First-principles data

According to ωB97X-D3(BJ), gaseous GeI2⁻ (doublet, anion of: diiodogermylene) has a Ge-I distance (center to ligand) of 2.651 Å and a I-Ge-I angle of 99 degrees. According to ωB97X-D3(BJ), gaseous GeI (name: iodogermylidyne radical) has a Ge-I distance of 2.496 Å. According to ωB97X-D3(BJ), gaseous GeI⁻ (triplet, anion of: iodogermylidyne radical) has a Ge-I distance of 2.676 Å. According to ωB97X-D3(BJ), gaseous GeI3⁺ (singlet, cation of: triiodogermyl radical) has a Ge-I distance (center to ligand) of 2.388 Å and a I-Ge-I angle of 120 degrees.